First-principles data

formula, theory, remark, upper-limit estimate of log10(k_∞ / s⁻¹) at T = 200 °C, upper-limit estimate of log10(k_∞ / s⁻¹) at T = 300 °C, upper-limit estimate of log10(k_∞ / s⁻¹) at T = 400 °C
gas-phase reaction InF2(OH) → InF2 + OH, a collision-limit estimate on r2SCAN-D4//PBE0-D3(BJ), not checked against measurements, -17.7, -11.6, -7.3